DFT results

compound	case	theory	result
gaseous In(acac)3⁻	doublet, anion of: tris(acetylacetonato)indium	ωB97X-D3(BJ)	center-to-ligand d_min(In–O) 2.051 angstrom; longest In(center)–O(ligand) distance 2.220 angstrom; minimum bond angle θ(O–In–O) 81 °; maximum bond angle θ(O-In-O) 173 °
gaseous [In(OMe)3]2	-	PBE0-D3(BJ)	shortest centre–ligand In–O bond length 1.975 angstrom; largest In-O separation between central In and a ligand O 2.142 angstrom; intrinsic atomic orbital (IAO) charge of the central In atom 1.37 e; central-atom In charge from Bader charge analysis 1.91 e; d(M···M), M = central atom 3.313 angstrom
gaseous In(dmamp)3	dmamp: 1-dimethylamino-2-methyl-2-propoxo	PBE0-D3(BJ)	shortest centre–ligand In–O bond length 2.049 angstrom; largest In-O separation between central In and a ligand O 2.078 angstrom; shortest centre–ligand In–N bond length 2.448 angstrom; largest In-N separation between central In and a ligand N 2.551 angstrom; intrinsic atomic orbital (IAO) charge of the central In atom 1.13 e; central-atom In charge from Bader charge analysis 1.87 e
gaseous [In(OtBu)3]2	-	PBE0-D3(BJ)	shortest centre–ligand In–O bond length 1.991 angstrom; largest In-O separation between central In and a ligand O 2.132 angstrom; intrinsic atomic orbital (IAO) charge of the central In atom 1.25 e; central-atom In charge from Bader charge analysis 1.90 e; d(M···M), M = central atom 3.312 angstrom
gaseous In(mmp)	mmp: 1-methoxy-2-methyl-2-propoxo	PBE0-D3(BJ)	shortest centre–ligand In–O bond length 2.062 angstrom; largest In-O separation between central In and a ligand O 2.626 angstrom; intrinsic atomic orbital (IAO) charge of the central In atom 0.47 e; central-atom In charge from Bader charge analysis 0.71 e